Computed values

hybrid DFT (HSE06) predicts that the Fe-F pair (Fe_Ga–F_N) in gallium mononitride (charge +2, spin 5/2, about Cs symmetry, nucleus: Ga with 4 N at 1.93 to 1.97 Å, 3.1 Å from the atom with the most spin, mean of 2 alike) has a quadrupole coupling eQVzz/h of ⁶⁹Ga of 10.6 MHz, a field-gradient asymmetry η of 0.49, a net spin on the atom (in its Voronoi cell) of 0.009 electrons, a net s spin on the atom (in its PAW sphere) of 0.001 electrons, a net p spin on the atom (in its PAW sphere) of 0.005 electrons and a net d spin on the atom (in its PAW sphere) of 0.004 electrons.